Calculated properties

| Crystal | Symmetry | Functional | Remark | Result |
|---|---|---|---|---|
| Sc2FeCu | P4/mmm | r2SCAN | - | CIE 1976 lightness 73; a* value 0.00; CIELAB b* 5; C* 5 |
| Sc4ZrGa5 | P4/mmm | r2SCAN | - | minimum Sc–Ga interatomic distance 2.93 Å; minimum Zr–Ga interatomic distance 2.95 Å |
| Cu3Mn(PO4)4 | Pm | r2SCAN+U | elastically unstable | calculated density 3.44 g cm⁻³ |
| Cs3La2ScSe6 | C2/m | r2SCAN+rVV10 | - | atomic volume 33.4 A^3/atom |